Computed values

[r2SCAN+rVV10] otherwise uncovered silicon (001) surface with 2×1 periodicity, reaction SH* → S* + H* (decomposition of an adsorbed fragment; the group's H moves to a surface Si atom that is two bonds from its site, and its S atom bonds to a surface Si atom that is two bonds from its site) at the two atoms of one dimer (Si-SH and Si-H), 2.36 nm² cell (remark: this method missed its lab check on barriers; a spin crossing wasn't calculated): activation barrier from the start of the path = 0.70 eV
[HSE06-D3(BJ)//r2SCAN+rVV10] otherwise clean Ge(001)-2×1, reaction Cl* + H* → HCl(g) (recombinative desorption) at the two atoms of one dimer (Ge-Cl and Sn-H), 2.56 nm² cell (remark: r2SCAN+rVV10 missed its lab check on barriers): activation energy Ea = 1.53 eV, activation energy of the reverse reaction starting from the adsorbed products = 0.32 eV, overall energy barrier including desorption (largest rise from any state to a later one) = 1.53 eV
[optB88-vdW//r2SCAN+rVV10] a-SiO2 with an OH site density of 4.1 sites/nm², reaction O-H* + AsH3 → O-AsH2* + H2, 1.45 nm² cell (remark: r2SCAN+rVV10 missed its lab check on barriers; one patch of a glass that a learned potential made; the slab has a lower form): surface reaction barrier starting from the adsorbed state = 2.46 eV, transition-state energy referenced to the reactants at infinite separation = 1.96 eV
[rev-vdW-DF2//r2SCAN+rVV10] H-terminated Ge(100)-(2×1) (one H per dimer atom), etch step (*Ge)2(*GeH)GeH + H2O(g) + NH3(g) → (*Ge)2(*GeH)Ge(OH) + H2(g) + NH3(g) (H2O replacing H, with NH3 as the proton's relay), 1.28 nm² cell (remark: r2SCAN+rVV10 missed its lab check on barriers): E_act (adsorbed reactants → TS) = 1.26 eV, ΔE‡ measured from the separated reactants = 0.61 eV, reverse barrier height measured from the adsorbed product state = 1.09 eV, overall energy barrier (largest increase from any state to a subsequent one, including desorption) = 1.26 eV
[RPBE//r2SCAN+rVV10] otherwise clean Si(001)-2×1, reaction GeH3* → GeH2* + H* (decomposition of an adsorbed fragment; the group's H moves to a surface Si atom that is three or more bonds from its site, and its Ge atom bonds to a surface Si atom that is two bonds from its site) at the two atoms of one dimer (Si-GeH3 and Ge-H), 2.36 nm² cell (remark: r2SCAN+rVV10 missed its lab check on barriers; a bare dimer is flat rather than buckled in some state; a lower path may exist; a spin crossing wasn't calculated; a structure isn't fully relaxed; other bonds change too; the saddle covers only part of the step): activation energy Ea = 0.92 eV
[rev-vdW-DF2//r2SCAN+rVV10] β-Si3N4(0001) with 6.0 OH and 6.0 NH per nm², reaction N-H* + Mo(NMe2)4 → N-Mo(NMe2)3* + HNMe2 (Mo(NMe2)4 = tetrakis(dimethylamido)molybdenum), 1.50 nm² cell (remark: r2SCAN+rVV10 missed its lab check on barriers; a higher saddle may lie on the way; an unconfirmed saddle; its electronic state is in doubt; the slab has a lower form): surface reaction barrier starting from the adsorbed state = 1.27 eV, transition-state energy referenced to the reactants at infinite separation = 0.47 eV
[HSE06-D3(BJ)//r2SCAN+rVV10] AlN(0001) with adsorbed H, reaction GaCl3(g) + H* → GaCl2* + HCl(g) (exchange with a surface group; the molecule's Cl atom bonds to the surface group's H atom, and the rest of the molecule stays on the surface) at a surface Al atom, H on three top atoms in four, 1.00 nm² cell (remark: not checked against measurements): barrier height referenced to the adsorbed state = 1.61 eV, apparent barrier referenced to separated reactants = -0.72 eV
[HSE06-D3(BJ)//r2SCAN+rVV10] amorphous Al2O3 with 7.2 OH per nm², reaction MoCl5 → MoCl4* + Cl* at a full inhibitor layer of 1-octanethiol (bound by OctSH + OH* → C8H17S* + H2O; 4.5 per nm²), 1.11 nm² cell (remark: not checked against measurements; from a constrained structure, not a true saddle; its electronic state is in doubt; one patch of a glass that a learned potential made; the slab has a lower form): surface reaction barrier starting from the adsorbed state = 2.51 eV
[r2SCAN+rVV10] 4H-SiC(0001) with each outermost Si atom capped by a single OH, reaction O-H* + RuO4 → O-RuO3(OH)*, 0.98 nm² cell (remark: this method missed its lab check on barriers; a higher saddle may lie on the way; an electron probably moves on adsorption; on the hexagonally stacked one of this polytype's two terraces; the path was followed in a higher electronic state): surface reaction barrier starting from the adsorbed state = 1.43 eV